Crystal & Space group & Method & Result \\
\hline
TiHfP & Pnma, No. 62 & DFT (r2SCAN) & distance between the nearest titanium and phosphorus atoms 2.50 Å; distance between the nearest hafnium and phosphorus atoms 2.68 Å \\
WNaCl$_{6}$ & C2/c, No. 15 & r2SCAN+U+rVV10 & distance between the nearest tungsten and chlorine atoms 2.30 Å; distance between the nearest sodium and chlorine atoms 2.93 Å \\